Simulation summary

r2SCAN predicts that Zn substituting for C (Zn(C)) in 4H-SiC (4H structure, defect on C_h with net charge +1 and 3 unpaired electrons) has a Zn displacement from the ideal lattice site of 0.01 Å.

r2SCAN gives a Zn substitutional (Zn(C)) in cubic diamond (C) (q = -2) a Zn displacement from the ideal lattice site of 0.00 Å.